Simulation summary

Task: estimate the PBEsol ΔSCF on r2SCAN+rVV10 geometries result for an N atom (in C4H12N2Sn; bonded to 2 C and Sn) of the adsorbed product of the step O-H* + O-Sn(NMe2)3* → (O)2Sn(NMe2)2* + HNMe2 (earlier: Sn(NMe2)4 binds at O-H and loses NMe2 as HNMe2) on a-SiO2 (4.1 OH/nm²) (adsorbed at an areal density of 0.69/nm²) (remark: not checked against measurements; one small patch, and a learned potential made the glass; the surface is metastable, as it has a lower form; the product may have lower forms).
Answer: N 1s binding energy shift with respect to N bound to 2 C and one Sn in gas-phase TDMASn 0.90 eV